Calculated properties

Crystal  Symmetry  Case  Theory  Remark  Result
Ti2TaCu3  P3m1  -  PET-MAD-S 1.6 (machine-learned potential)  -  formation enthalpy 0.2 eV/atom
RuAl2  Fddd  +2% uniaxial strain along [100]  AM05  without LO-TO splitting  top zone-centre optical mode 466 1/cm